First-principles data

According to r²SCAN, oxygen interstitial close to the amorphous SiO2/amorphous InGaZnO4 interface (1.8 Å into the amorphous InGaZnO4 from interface 1, bonded to 1 In + 1 Si + 1 Zn at charge +2, bonded to 1 In + 1 Si + 1 Zn at charge -2) (remark: one site in one model; shallow levels aren't counted; includes a wider rearrangement of the stack; the defect moves or rebonds away from this site; its depth differs with its charge) has a stable charge state at the VBM of amorphous InGaZnO4 of 1 e and a stable charge state at the CBM of amorphous InGaZnO4 of -2 e.
According to TASK, N on O's site near the interface of amorphous Al2O3 on amorphous InGaZnO4 (6.6 Å into the amorphous InGaZnO4 from interface 2, at a site bonded to 2 Ga + 1 In + 1 Zn) (remark: one site in one model; shallow levels aren't counted; includes a wider rearrangement of the stack; a more oxidized form may be more stable) has a stable charge state at the VBM of amorphous InGaZnO4 of 5 e and a stable charge state at the CBM of amorphous InGaZnO4 of -1 e.